r²SCAN predicts that In2Te5 in I4/m has a formation energy per atom of -0.33 eV/atom. When In2Te5 (phase not stated) is measured, the formation enthalpy is -175.3 kJ/mol (298.15 K).

GGA-PBEsol predicts that the tantalum cobalt sulfide TaCo₃S₄ in P-43m (remark: not the ground state; doubtful: the run may have ended in a false, metastable or unconverged electronic or spin state) has a formation energy per atom of -0.45 eV/atom.

SevenNet-0 (machine-learned potential) predicts that Lu₂Ga₂SiGe₃O₁₄ in C2/m has a formation energy per atom of -2.27 eV/atom.

LDA predicts that the Zr-Ni-Cu-In compound ZrNiCuIn in F-43m has a formation energy per atom of -0.40 eV/atom.

vdW-DF gives the Hf-Ru-Ni-Zn compound HfRuNiZn in Pmmm (remark: doubtful: it includes the strain energy of another functional's geometry) a formation energy per atom of -0.50 eV/atom.

SCAN+rVV10 gives In₂Sb₂Te₃SSe₂ in Pm a formation energy per atom of -0.17 eV/atom.

SCAN gives the calcium gallium silicide Ca₂GaSi in Amm2 a formation energy per atom of -0.57 eV/atom.

PET-OMat-S (machine-learned potential) predicts that InAlB2P4 in Pm has a formation energy per atom of -0.04 eV/atom.

LDA predicts that Na₃SeO₄H in P-43m has a formation energy per atom of -1.16 eV/atom.

N12 predicts that In₄N₂PSb in Cm (remark: doubtful: it includes the strain energy of another functional's geometry) has a formation energy per atom of 0.33 eV/atom.

optB88-vdW predicts that the Nb-Ag-Cu compound NbAgCu₄ in F-43m has a formation energy per atom of 0.09 eV/atom.

PET-MAD-S 1.6 (machine-learned potential) predicts that LuGeS in P4/nmm has a formation energy per atom of -1.48 eV/atom.

r²SCAN gives the Hf-Sc-Cu compound HfScCu in P4/mmm a formation energy per atom of -0.08 eV/atom.

GGA-PBEsol gives the Zr-Pd compound ZrPd₅ in Cmmm a formation energy per atom of -0.61 eV/atom.

r²SCAN predicts that the silver mercury indium selenide AgHgInSe₃ in Cm has a formation energy per atom of -0.43 eV/atom.

MACE-MPA-0 (machine-learned potential) gives the Mn-Al-In compound Mn₄Al₃In in I4/mmm (remark: doubtful: it relaxed to a cell whose proportions differ from the given one's by over 8%) a formation energy per atom of -0.12 eV/atom.

WC gives the Hf-Ru-Pd compound Hf₂RuPd in Fm-3m a formation energy per atom of -0.66 eV/atom.

r2SCAN+SOC predicts that LiAg2Cu2 in Cmcm (remark: doubtful: it includes the strain energy of another functional's geometry) has a formation energy per atom of -0.03 eV/atom.

PET-OMat-S (machine-learned potential) gives VMo2 in P-3m1 a formation energy per atom of -0.11 eV/atom.

HSE06+D3(BJ) predicts that VSnS₃Se in Pm has a formation energy per atom of -0.73 eV/atom.

r²SCAN predicts that Pb₉Te₂Se in C2/m has a formation energy per atom of -0.11 eV/atom.

PET-OMat-S (machine-learned potential) gives the lutetium platinum germanide LuPtGe₃ in I4mm a formation energy per atom of -0.47 eV/atom.

HSE predicts that the hafnium gallium nitride Hf₂GaN in P6₃/mmc (remark: doubtful: it includes the strain energy of another functional's geometry) has a formation energy per atom of -1.17 eV/atom.

HSE predicts that the barium strontium zirconium oxide BaSr₂Zr₃O₉ in P4/mmm (remark: doubtful) has a formation energy per atom of -3.39 eV/atom.